Computed values

- reaction Mo((CH3)3CN)2(N(CH3)2)2* → Mo((CH3)3CN)2(CH3NCH2)(N(CH3)2)* + H* on Mo(321) precovered with 1.8 (CH3)3CN per nm², cell cross-section 1.67 nm^2: RPBE//rev-vdW-DF2 transition-state energy relative to the gas-phase reactant 2.41 eV
- the reaction (CH3)2NNH2* → N(CH3)2* + NH2* on Ru(0001) precovered with 5.9 CH3 per nm², 1.02 nm² cell: r2SCAN+rVV10//rev-vdW-DF2 (remark: the same calculation in rev-vdW-DF2 missed its lab check on clean surfaces' barriers; any barrier to entering the layer is left out) transition-state energy relative to the gas-phase reactant -0.53 eV
- H2O2* → OOH* + H*, Ir(111), 2.5 Me-amd nm⁻² precoverage, 1.61 nm² cell, Me-amd: N,N'-dimethylacetamidinate: r2SCAN+rVV10//rev-vdW-DF2 (remark: the same calculation in rev-vdW-DF2 missed its lab check on clean surfaces' barriers; any barrier to entering the layer is left out) transition-state energy relative to the gas-phase reactant -0.53 eV
- (CH3)3CNH2(ads) → CH3C(CH2)(CH3)NH2(ads) + H(ads) on MeCp-covered Rh(111) (1.9 MeCp/nm²), cell cross-section 1.57 nm^2: r2SCAN+rVV10//rev-vdW-DF2 (remark: the same calculation in rev-vdW-DF2 missed its lab check on clean surfaces' barriers; any barrier to entering the layer is left out; the slab's lower magnetic state isn't used) transition-state energy relative to the gas-phase reactant -0.65 eV